DFT (r2SCAN) predicts that Ti3VSi2N2 (space group P-3m1) (on the lattice of Ti3VAl2N2) has a mean distance to the closest neighbouring atom of 2.249 Å and a mean Si-site bond distance (CN = 12) of 2.848 Å. MACE-MPA-0 (machine-learned potential) predicts that Ni2CuAl intermetallic (space group P2/m, No. 10) has an average volume per atom of 11.7 Å³ per atom. DFT-PBEsol predicts that WIrCo2 intermetallic (space group Cmcm, No. 63) (under biaxial strain of +1.6% in the (010) plane, other dimensions fixed) has a DOS within ~0.2 eV of EF of 0.796 states/eV per atom, a spin polarization near EF of 1.96 %, a max. atomic spin moment ms of 0.358 Bohr magnetons, a strain energy of 14.62 meV/atom and a direction-averaged in-plane stress σip (positive for tension) of 11.62 GPa. DFT (r2SCAN) gives ScPtAgAl intermetallic (space group F-43m, No. 216) (with the lattice vectors of ScPtCuAl) an elastic stiffness c44 of 75.73 GPa, a polycrystalline Poisson's ratio ν (Hill average) of 0.385, a longitudinal wave speed cL in a polycrystal of 5.111 km/s, a polycrystalline transverse sound velocity of 2.212 km/s and an elastic Debye temperature θD of 299.2 K. DFT (LDA) gives an isolated sheet of Pb2SSe (in-plane strain: -0.8%, biaxial) a calculated electronic band gap of 1.16 eV. rVV10 predicts that C9H9ClN2O2 (space group P-1, No. 2) (under biaxial strain of +0.8% in the (001) plane) (remark: doubtful) has a CBM effective mass of 2.76 mₑ. DFT-PBEsol gives cubic perovskite SrVO3 ([110]–[001] shear strain: +4.5%) (remark: doubtful) a strain energy of 8.187 meV/atom and a shear stress of 5.321 GPa. hybrid DFT (HSE06) gives Zn2SnGeN4 (space group Pmn2_1, No. 31) (under biaxial strain of +0.75% in the (010) plane) a calculated electronic band gap of 1.95 eV.